Simulation summary

compound  space group  system  experiment  functional  remark  result
EuGa2Al2O7  C2/c  -  -  PBE+U  -  maximum site-projected spin moment 6.730 μB
MoTaB2  R-3m, rhombohedral  -  -  DFT (PBE)  -  formation enthalpy -0.46 eV per atom
YOBr  -  freestanding sheet  -  DFT (PBEsol)  -  ionization potential (IP) 7.21 eV
Be4CuAl  F-43m  -4.5% biaxial strain in the (110) plane, other dimensions held  -  CHGNet 0.3.0 (machine-learned potential)  -  total energy per atom referenced to zero strain 32.37 meV per atom; average in-plane stress (tensile positive) -12.84 GPa
Ga2In2SSe3  P3m1, trigonal  -  -  PBE+D3(BJ)  -  atomic volume 26.0 A^3/atom
WAl5ScO12  P1, triclinic  -  -  DFT (PBEsol)  -  me* 3.06 m_0
ZnMgO2  C2/m, monoclinic  -  Mg0.5Zn0.5O (alloy): band gap = 4.5 eV (film, metastable solid solution)  PBE0  -  calculated band gap 4.60 eV
B1 LiCl  -  under uniaxial strain of -1% in the [111] direction  -  BLYP  -  lowest zone-centre optic mode frequency (negative when imaginary) 122.5 cm^-1
Ge2STe  Pm, monoclinic  shear strain of +1.5% between the [001] and [010] directions  -  DFT (LDA)  -  total energy per atom referenced to zero strain 0.205 meV per atom; shearing stress (τ) 0.185 GPa
GeSi4  R-3m, rhombohedral  -  -  DFT (PBEsol)  -  atomic volume 20.5 A^3/atom
Sn2LaPbO6  R32, rhombohedral  -  -  AM05  -  density of states within about 0.2 eV of the Fermi energy 0.136 states/eV per atom
ScAgF4  R-3m, rhombohedral  -  -  DFT (PBE)  -  atomic volume 13.7 A^3/atom
YNbO4  P2/c  started as Pc  -  LAK  doubtful: it includes the strain energy of another functional's geometry  energy per atom referenced to the P2/c structure 0.01 meV per atom
Cu2Ge2Se3Te  Pm, monoclinic  -  -  rev-vdW-DF2  -  density of states within about 0.2 eV of the Fermi energy 0.434 states/eV per atom
CdHgSe2  P3m1, trigonal  -  -  PET-OMAD-S+D3(BJ) (machine-learned potential)  -  atomic volume 27.6 A^3/atom
Ni6Pd5Mn  P4/mmm, tetragonal  -  -  MACE-MPA-0 (machine-learned potential)  without LO-TO splitting  highest Γ-point phonon frequency 234 cm^-1
Mo2WS4Se2  Cm, monoclinic  under uniaxial strain of -0.75% in the [010] direction  -  PBE+D3(BJ)  doubtful  me* 0.56 m_0
CdMgTe2  P-4m2, tetragonal  -  -  DFT (PBEsol)  -  lowest zone-centre optic mode frequency (negative when imaginary) 42.58 cm^-1
Sn2SSe3  -  freestanding sheet  -  hybrid DFT (HSE06)  doubtful: the cells may differ in a second way, such as a distortion that only some of them made, so their differences needn't come from the stated change  ionization potential (IP) 6.73 eV
NaICl2  R-3m, rhombohedral  -  -  LDA+SOC  -  directional harmonic mean hole mass ⟨1/mh*⟩⁻¹ 1.381 m_0
PbSnSeTe  R3m, rhombohedral  -  -  optB88-vdW  doubtful: it includes the strain energy of another functional's geometry  formation enthalpy -0.45 eV per atom
MoNbSe2S2  P3m1, trigonal  under uniaxial strain of -1.5% in the [1-100] direction  -  SCAN  -  calculated band gap 0.00 eV
theta-Ni2Si  P63/mmc, hexagonal  -  Ni2Si (anti-PbCl2 type, low-temperature form, Pnma): formation enthalpy = -132 kJ/mol (298 K)  DFT (PBE)  -  formation enthalpy -0.50 eV per atom
ZnSiPBi  R3m  at 0.5 GPa  -  AM05  -  atomic volume 24.3 A^3/atom
Pb3Si5  Cm, monoclinic  -  -  PET-MAD-S 1.6 (machine-learned potential)  -  atomic volume 25.9 A^3/atom
SiGeO4  Cmmm, orthorhombic  under uniaxial strain of -1.5% in the [001] direction  -  DFT (PBE)  -  lattice parameter a 6.162 Å; unit-cell edge length b 6.230 Å; c-axis lattice parameter 2.759 Å; crystallographic density Dx 5.165 g/cc; mean nearest-neighbour distance 1.818 Å; minimum first-shell distance around O 1.794 Å
LaRuCo2Ga6  Cmcm  -  -  DFT (PBE)  -  magnetization M 0.10 μB/atom
Na2MgSe2  Ibam  -  -  DFT (LDA)  -  calculated min. direct gap 2.084 eV
InCuAg2  P-6m2, hexagonal  under 4 GPa pressure  -  DFT (r2SCAN)  doubtful  density of states within about 0.2 eV of the Fermi energy 0.222 states/eV per atom
Ni2PdIrGe4  Pm, monoclinic  -  -  rSCAN  doubtful: the average over energy may be far from the value at the Fermi level itself, and can even change the other way  density of states within about 0.2 eV of the Fermi energy 0.299 states/eV per atom
Cu2BaSe2  I4/mmm, tetragonal  -  -  WC  -  bulk modulus B0 64 GPa
VNbN2  P-6, hexagonal  -  -  DFT (r2SCAN)  -  atomic volume 9.7 A^3/atom